Computed values

We ran r2SCAN on HSE06 geometries on a nearest-neighbor Al<sub>Hf</sub>–Va<sub>O</sub> pair in polar orthorhombic hafnium(IV) oxide (Pca2<sub>1</sub>, #29) (charge +2, spin 1/2, on the O site with 4 Hf at a mean 2.18 Å, about C1 symmetry, nucleus: O with 1 Al at 1.96 Å and 2 Hf at 2.05 to 2.17 Å, 2.38 Å from the atom with the most spin) (remark: the electron may be partly the host's own) and found that its ¹⁷O NQCC is -2.59 MHz and its spin-up minus spin-down electron count in the atom's Voronoi cell is 0.214 electrons.

When vacancy-mediated migration of niobium in hafnium(IV) carbide (HfC) (Fm-3m, #225) (on Hf's site, paired with a vacancy of Hf) is calculated with RPBE on r2SCAN geometries (remark: not checked against measurements), the E<sub>b</sub>(solute–vacancy), with E<sub>b</sub> > 0 for attraction is 0.26 eV.

We ran r2SCAN+rVV10 on layered hexagonal phase of Al<sub>0.67</sub>Sc<sub>0.33</sub>N with an yttrium cation fraction of 16.7%, constrained to stay flat (clamped to the wurtzite phase's (0001) plane at +3% biaxial strain, one quasi-random Al24Sc16Y8N48 cell) and found that its effective coordination number of nitrogen is 4.1 and its mean bond length around N is 2.045 Å.

When single Hf atom on unsupported 1H-phase MoTe<sub>2</sub> monolayer with one substitutional O at an upper-face Te site is calculated with RPBE on r2SCAN+rVV10 geometries (remark: the same calculation in r2SCAN+rVV10 missed its lab check; the top is a crossing of two electronic states; the atom pulls one of the sheet's from its place), the energy at the top of the pass-through barrier, relative to the atom far from the sheet is -1.18 eV and the energy at the through-sheet saddle point with respect to an adatom on the defect-free sheet is 0.12 eV.

We ran DFT-HSE06 on a nearest-neighbor C<sub>N</sub>–Ca<sub>Al</sub> pair in wurtzite aluminium nitride (charge +1, spin 1/2, about Cs symmetry, nucleus: Al with 4 N at 1.85 to 1.91 Å, 1.91 Å from the atom with the most spin, mean of 2 alike) (remark: this charge is never the stable one; the isotropic part lacks core polarization) and found that its isotropic component of the aluminum-27 hyperfine interaction is -28.1 MHz and its ²⁷Al dipolar hyperfine coupling b (A<sub>∥</sub> = a<sub>iso</sub> + 2b) is 0.94 MHz.

When Zn5 cluster adsorbed on the bare theta-TaN(0001) surface with Ta termination (lowest flat-lying form) is calculated with DFT-PBEsol, the shortest intracluster Zn–Zn distance is 2.59 Å, the d<sub>min</sub>(Ta_surf) is 2.53 Å, the cluster charge by Bader (QTAIM) partitioning is -1.06 e, the net Hirshfeld spin moment of the cluster is 0.0 Bohr magnetons and the adhesion energy relative to the free cluster frozen in its supported geometry (positive = bound) is 9.63 eV.

We ran PBE0-D3(BJ) on the gas-phase reaction GaCl2(NHtBu) → GaCl2(NH2) + Me2C=CH2 (remark: not checked against measurements) and found that its S<sub>TS</sub> − S<sub>reactants</sub> at 298 K and 1 bar, single step is 11 J/(mol K).

We ran rev-vdW-DF2 on the band of the O-H stretch of weakly hydrogen-bonded OH bonded to Si (the higher in wavenumber of 2 such; 3 modes per cell) at the reacting site before the step O-H* + HfBr4 → O-HfBr3* + HBr on OH-terminated α-cristobalite SiO<sub>2</sub>(101) with 4.9 single Si-OH groups per nm² (1.6 nm² cell) (remark: such values missed their lab check in r2SCAN+rVV10) and found that its mean harmonic wavenumber weighted by IR intensity is 3622 cm^-1.

We ran DFT-r2SCAN on Mo_Si substitutional defect at the coincidence-site interface of tetragonal-phase MoSi<sub>2</sub>(110) and N-terminated TiN(111) (substituting for Si on the interface plane, one antisite atom per 0.71 nm², matched at 4:9 surface cells, rotated by 0.1°, TiN strained by 0.9% and 0.6%) (remark: not checked against measurements; an idealized interface, with no sites tried inside the TiN; the antisite atom relaxes over 1 Å off that site) and found that its segregation energy relative to a substitutional site in bulk MoSi<sub>2</sub> (negative = favorable segregation) is -3.09 eV.

When Ga on Sb's site next to Te on Sb's site in zinc-blende GaSb (F-43m) (charge -1, atom: Te with 4 Ga at 2.73 to 2.85 Å, part of the defect) is calculated with r2SCAN ΔSCF (remark: such values missed their lab check, which had only other elements; one k-point can split like atoms by about 0.3 eV), the Te 3d BE shift referenced to the tellurium-on-antimony defect with charge +1 is -0.47 eV, the initial-state contribution to the Te 3d core-level shift relative to substitutional Te on the Sb site in charge state +1 is -0.47 eV and the final-state contribution to the Te 3d core-level shift relative to Te on the Sb site in charge state +1 is 0.00 eV.

We ran r2SCAN on r2SCAN+rVV10 geometries on a surface Al atom (bonded to 8 Al, and to W of the adsorbate; 0.2 Å below the adsorbate-free surface's top heavy atom) beside the adsorbed product of the step WF6 → WF5* + F* on pristine aluminum (111) substrate (coverage 0.91 per nm²) (remark: the product may have lower forms) and found that its initial-state Bader charge of Al (no core hole) is 0.34 e and its Bader charge on Al in the core-hole state, including the charge of the hole is -1.61 e.

We ran DFT-HSE06 on a nearest-neighbor Al<sub>B</sub>–Be<sub>B</sub> pair in hexagonal boron nitride (at the measured lattice, charge 0, spin 1/2, about C1 symmetry, nucleus: Al with 4 N at 1.75 to 2.03 Å, part of the defect, 1.79 Å from the atom with the most spin) and found that its spin-up minus spin-down electron count in the atom's Voronoi cell is 0.008 electrons, its site-projected net spin of s character (PAW sphere) is -0.004 electrons, its PAW-sphere p spin population of the atom is 0.003 electrons and its d-orbital spin population in the atom's PAW sphere is 0.011 electrons.

We ran DFT-r2SCAN on an O atom (bonded to 2 Ga and 2 Zn; 2.59 Å from the defect) at interstitial H (charge -1; as H on metal; nearest metals Zn at 1.6 Å, Ga at 1.7 Å, Ga at 3.1 Å, Zn at 3.2 Å and Zn at 3.4 Å) in amorphous Ga-Zn oxide (Ga:Zn = 1:5) (remark: such values missed their lab check; a learned potential made the glass; usually not the lowest form at this charge) and found that its ¹⁷O quadrupolar coupling constant C_Q is 2.90 MHz and its EFG asymmetry parameter η is 0.89.

When gaseous InMe(NEtMe) (name: (ethylmethylamido)(methyl)indium) is calculated with binary-encounter-Bethe (BEB) theory on Hartree-Fock orbitals with an ωB97M-V threshold (remark: this method missed its lab check), the total electron ionization (EI) cross-section maximum is 17.8 Å².

When a nearest-neighbor N<sub>O</sub>–Va<sub>Al</sub> pair in θ-aluminum(III) oxide (charge -2, spin 1, on the Al site with 4 O at a mean 1.77 Å and the O site with 3 Al at a mean 1.83 Å, about Cs symmetry, nucleus: Al with 5 O at 1.84 to 2.09 Å and 1 N at 1.93 Å, 1.93 Å from the atom with the most spin, mean of 2 alike) is calculated with PBEsol on HSE06 geometries (remark: the isotropic part lacks core polarization), the isotropic component of the aluminum-27 hyperfine interaction is -11.3 MHz and the ²⁷Al dipolar hyperfine coupling b (A<sub>∥</sub> = a<sub>iso</sub> + 2b) is 2.49 MHz.

We ran r2SCAN ΔSCF on r2SCAN+rVV10 geometries on a surface O atom (bonded to Zr, and to Si of the adsorbate; 0.4 Å above the adsorbate-free surface's top heavy atom) beside the adsorbed product of the step O-H* + SiH2Cl2 → O-SiH2Cl* + HCl on hydroxylated m-ZrO<sub>2</sub>(-111) at a bridging OH coverage of 4.5 nm⁻² (coverage 0.75 per nm²) (remark: its lab check passed, but had no case like this; the product may have lower forms) and found that its O 1s core-level binding energy (CLBE, from the surface's pre-adsorption vacuum level, aligned to one measured peak) is 534.81 eV, its ΔE<sub>B</sub>(O 1s) relative to the substrate line is 0.15 eV, its initial-state contribution to the O 1s core-level shift relative to the substrate peak is -0.46 eV and its final-state component of the O 1s CLS (referenced to the substrate line) is 0.61 eV.

When Li<sub>Hf</sub> in hafnium diboride (HfB<sub>2</sub>) (P6/mmm, #191) (rich limits set by the pure elements or spontaneous vacancies, ignoring other compounds) is calculated with optB86b-vdW on r2SCAN geometries (remark: not checked against measurements; may not be converged with the cell's size), the dissolution energy of Li from bulk Li (Hf-rich) is 2.64 eV and the dissolution energy of Li from bulk Li (B-rich) is -0.48 eV.

We ran PBEsol (partly with r2SCAN force constants) + T-matrix and Boltzmann transport on W<sub>Ge</sub> in rutile germanium(IV) oxide (P4<sub>2</sub>/mnm, #136) (charge +2, no free-carrier scattering, 1e20 defects/cm³, averaged over directions) (remark: the same calculation in r2SCAN missed its lab check on dopants that give free carriers; the defect's scattering is probably a little low; rough, as a distortion around the defect is nearly unstable) and found that its lattice thermal conductivity reduction at room temperature is 30 % and its extra thermal resistivity at room temperature is 9.7 m K/kW.

We ran PBEsol on HSE06 geometries on a nearest-neighbor N<sub>O</sub>–Li<sub>i</sub> pair in zincite (zinc monoxide) (charge +1, spin 1/2, about Cs symmetry, nucleus: O with 4 Zn at 1.94 to 2.01 Å, 3.24 Å from the atom with the most spin, mean of 2 alike) and found that its isotropic ¹⁷O hyperfine constant A<sub>iso</sub> is -2.03 MHz, its axial component of the ¹⁷O hyperfine tensor, (A∥ − A<sub>iso</sub>)/2 is -7.03 MHz, its ¹⁷O NQCC is -0.64 MHz and its spin-up minus spin-down electron count in the atom's Voronoi cell is 0.041 electrons.

We ran r2SCAN with HSE06 band edges on Zr on In's site in InAl3P4 (P-43m) (an ordered alloy, in the growth that favours it most, with chemical potentials relative to the elements of -2.37 eV for Zr and 0 eV for In) (remark: not checked against measurements) and found that its E<sub>f</sub>(q = +1, E<sub>F</sub> = E<sub>VBM</sub>) is 0.98 eV, its E<sub>f</sub>(q = -1, E<sub>F</sub> = E<sub>VBM</sub>) is 5.24 eV and its formation energy for E<sub>F</sub> in the middle of the band gap is 2.18 eV.

When the reaction SiH2I2* → SiHI2* + H* on Co/Si-terminated CoSi(100) precovered with 4.3 PF3 per nm² (1.17 nm² cell) is calculated with rev-vdW-DF2 (remark: this method missed its lab check on clean surfaces' barriers), the activation energy from the adsorbed reactant is 0.34 eV, the E<sub>a</sub> of the reverse step, with the products adsorbed apart as the reference is 0.39 eV and the transition-state energy referenced to the vapor-phase reactant is -0.58 eV.

When the gas-phase dissociation NbCl5(NMe3) → NbCl4(NMe3) + Cl is calculated with ωB97M-V//ωB97X-D3(BJ) (remark: not checked against measurements), the bond dissociation energy (BDE) at 0 K is 2.56 eV.

We ran rev-vdW-DF2 on an ordered monolayer of the thiol C12H10S (R-SH → RS* + ½ H2, R = biphenyl-4-yl) on bare Ir(111) (5.24 molecules per nm², 2 per cell) (remark: this kind of calculation missed its lab check; such tilts were far too large) and found that its mean polar angle of the tail axes w.r.t. the surface normal is 11 °.

When cleavage through a sheet of Ag on Cu sites in the (111) plane of copper (Cu) (Fm-3m, #225) (6.03 Ag per nm² or 1 per 3 primitive cells of the plane, neutral cell, cut between atomic planes 2.06 Å apart) is calculated with RPBE on rescaled r2SCAN geometries (remark: not checked against measurements), the relaxed work of separation W<sub>sep</sub> (both surfaces combined) is 1.80 J/m^2.